Co8In [I4/mmm] by r²SCAN => hyperbolic bandwidth 0.00 eV, mean imaginary part of the interband dielectric function from 800 to 2500 nm 43
triclinic Ga2In5Sn [P-1, no. 2] by r²SCAN => hyperbolic bandwidth 0.00 eV, mean imaginary part of the interband dielectric function from 800 to 2500 nm 71
orthorhombic Al11La5Ni6 [Cmmm, no. 65] by r²SCAN => hyperbolic bandwidth 0.00 eV, mean imaginary part of the interband dielectric function from 800 to 2500 nm 42
Ca2YCu2 [P4/mbm] by r²SCAN => hyperbolic bandwidth 0.00 eV, mean imaginary part of the interband dielectric function from 800 to 2500 nm 38
Zr3MoRh2 [P-3m1] by r²SCAN => hyperbolic bandwidth 0.00 eV, mean imaginary part of the interband dielectric function from 800 to 2500 nm 49
trigonal Ag2Al2Ga4Mg3 [P-3m1, no. 164] by r²SCAN => hyperbolic bandwidth 0.00 eV, mean imaginary part of the interband dielectric function from 800 to 2500 nm 41
Ti2Ta2In [I4/mmm] by r²SCAN => hyperbolic bandwidth 0.00 eV, mean imaginary part of the interband dielectric function from 800 to 2500 nm 29
tetragonal Co5Fe3 [I4mm, no. 107] by r²SCAN => hyperbolic bandwidth 0.00 eV, mean imaginary part of the interband dielectric function from 800 to 2500 nm 19
tetragonal B12ScSr [P4/mmm, no. 123] by r²SCAN => hyperbolic bandwidth 0.47 eV, mean imaginary part of the interband dielectric function from 800 to 2500 nm 3.3
orthorhombic Ag5PdY6 [Cmmm, no. 65] by r²SCAN => hyperbolic bandwidth 0.00 eV, mean imaginary part of the interband dielectric function from 800 to 2500 nm 26
orthorhombic CaMg4Pd [Pmma, no. 51] by r²SCAN => hyperbolic bandwidth 0.00 eV, mean imaginary part of the interband dielectric function from 800 to 2500 nm 37
Mg14NiSn [Amm2] by r²SCAN => hyperbolic bandwidth 0.00 eV, mean imaginary part of the interband dielectric function from 800 to 2500 nm 78
tetragonal Ga3La2Ni4Sn [P-4m2, no. 115] by r²SCAN => hyperbolic bandwidth 0.00 eV, mean imaginary part of the interband dielectric function from 800 to 2500 nm 42
orthorhombic GaNiTm [Pnma, no. 62] by r²SCAN => hyperbolic bandwidth 0.00 eV, mean imaginary part of the interband dielectric function from 800 to 2500 nm 41
monoclinic Ca3Ga4Rh2 [C2/m, no. 12] by r²SCAN => hyperbolic bandwidth 0.00 eV, mean imaginary part of the interband dielectric function from 800 to 2500 nm 36
tetragonal Ba2InSn7 [P-4m2, no. 115] by r²SCAN => hyperbolic bandwidth 0.06 eV, mean imaginary part of the interband dielectric function from 800 to 2500 nm 31
Y2MgIr3Ga4 [P-4m2] by r²SCAN => hyperbolic bandwidth 0.00 eV, mean imaginary part of the interband dielectric function from 800 to 2500 nm 43
covellite copper(II) sulphide [P6_3/mmc, no. 194] by r²SCAN => hyperbolic bandwidth 0.98 eV, mean imaginary part of the interband dielectric function from 800 to 2500 nm 3.8
tetragonal Cu8LaNi4 [I4/mmm, no. 139] by r²SCAN => hyperbolic bandwidth 0.00 eV, mean imaginary part of the interband dielectric function from 800 to 2500 nm 45
hexagonal ordered Ba0.5Sr0.5Sn3 [P-6m2, no. 187] by r²SCAN => hyperbolic bandwidth 0.26 eV, mean imaginary part of the interband dielectric function from 800 to 2500 nm 24
tetragonal Ag5MgSb [P4/mmm, no. 123] by r²SCAN => hyperbolic bandwidth 0.00 eV, mean imaginary part of the interband dielectric function from 800 to 2500 nm 34
ZrInSn2 [P4/mmm] by r²SCAN => hyperbolic bandwidth 0.00 eV, mean imaginary part of the interband dielectric function from 800 to 2500 nm 44
monoclinic Ag3In2Sc4 [C2/m, no. 12] by r²SCAN => hyperbolic bandwidth 0.00 eV, mean imaginary part of the interband dielectric function from 800 to 2500 nm 32
orthorhombic As3TeY4 [Pmmm, no. 47] by r2SCAN+rVV10 => hyperbolic bandwidth 0.00 eV, mean imaginary part of the interband dielectric function from 800 to 2500 nm 1.8
Ca2Ni4AsP3 [P-4m2] by r²SCAN => hyperbolic bandwidth 0.00 eV, mean imaginary part of the interband dielectric function from 800 to 2500 nm 32
tetragonal As4CuNi3Sr2 [P-4m2, no. 115] by r²SCAN => hyperbolic bandwidth 0.00 eV, mean imaginary part of the interband dielectric function from 800 to 2500 nm 31
BaAg2Sb2 [P4/nmm] by r2SCAN+rVV10 => hyperbolic bandwidth 0.56 eV, mean imaginary part of the interband dielectric function from 800 to 2500 nm 11
tetragonal B2GaMg2Ni5 [P4/mbm, no. 127] by r²SCAN => hyperbolic bandwidth 0.00 eV, mean imaginary part of the interband dielectric function from 800 to 2500 nm 37
monoclinic Au7Ge2Sn2 [C2/m, no. 12] by r²SCAN => hyperbolic bandwidth 0.00 eV, mean imaginary part of the interband dielectric function from 800 to 2500 nm 69
orthorhombic PtSmSn [Pnma, no. 62] by r²SCAN => hyperbolic bandwidth 0.00 eV, mean imaginary part of the interband dielectric function from 800 to 2500 nm 24
Zn12In [I4/mmm] by r²SCAN => hyperbolic bandwidth 0.00 eV, mean imaginary part of the interband dielectric function from 800 to 2500 nm 81
tetragonal Mg9Pt2Sr [I4_1/amd, no. 141] by r²SCAN => hyperbolic bandwidth 0.00 eV, mean imaginary part of the interband dielectric function from 800 to 2500 nm 50